Fe6GaIn (P4/mmm) was studied in AM05, where its density of states within about 0.2 eV of the Fermi level equals 0.458 states/eV per atom, its spin polarisation near the Fermi level equals -42.74 % and its largest spin moment on one atom equals 2.387 μB. Within TM, Au5SrZn (No. 119) (10 GPa) (remark: doubtful) is found to have a density of states within about 0.2 eV of the Fermi level of 0.417 states/eV per atom.